DFT results

## HfCrAlC (space group P-6m2), neutral Al interstitial, 32-atom cell
HISS results
remark: doubtful
net spin moment of the cell: 18.02 μB

## Ni2SiO4 (space group Fd-3m), Fe substituting for Ni, 1 in 8
BEEF-vdW results
net spin moment of the cell: 18 μB
largest spin moment on one atom: 3.637 μB

## orthorhombic Cs2 Pt1 S1 Se1 (space group Imm2), neutral Pt vacancy defect, 35-atom cell
r2SCAN+D3(BJ) results
remark: doubtful: the moment doesn't fit the electron count, so bands are partly filled on this k-mesh
net spin moment of the cell: 1.252 μB
largest spin moment on one atom: 0.139 μB

## GeSb4S7 (space group P21/m), P substituting for S (site 6 of 7), 1 in 28
rVV10 results
remark: doubtful: the moment doesn't fit the electron count, so bands are partly filled on this k-mesh
net spin moment of the cell: 0.892 μB
largest spin moment on one atom: 0.193 μB

## monoclinic Ge1 N1 O2 (space group Pm), neutral N vacancy defect (site 1 of 2), 32-atom cell
r2SCAN+rVV10 results
net spin moment of the cell: 3 μB
largest spin moment on one atom: 2.791 μB

## LiNbO2 (space group P63/mmc), Co substituting for Li, 1 in 8
TM results
net spin moment of the cell: 1.999 μB
largest spin moment on one atom: 1.879 μB

## CoPt3 (space group Pm-3m), Zn substituting for Co, 1 in 8
SOGGA results
remark: doubtful
net spin moment of the cell: 19.8 μB

## Ag2BiInS4 (space group Pmn21), Hg substituting for In, 1 in 4
PBEsol results
remark: doubtful
net spin moment of the cell: 0.420 μB
largest spin moment on one atom: 0.034 μB